Calculated properties

| Formula | Symmetry | Theory | Result |
|---|---|---|---|
| orthorhombic Al3InP2Sb2 | #38 | r2SCAN0 | calculated bandgap energy 1.72 eV |
| Ti4IrPt | P4/mmm | HSE06 | calculated bandgap energy 0.00 eV |
| RhCu2Al | P4/mmm | MACE-MPA-0 (machine-learned potential) | ΔEf -0.45 eV atom⁻¹ |
| In2Ga2N3Sb | Pm | PBEsol | bulk modulus K 103 GPa |